| Compound | Symmetry | Case | Functional | Average distance d_avg from Ga to the 13 nearest atoms [Å] |
|---|---|---|---|---|
| RhPt2AlGa | Cmmm | 1 + 1 superlattice | r2SCAN | 2.734 |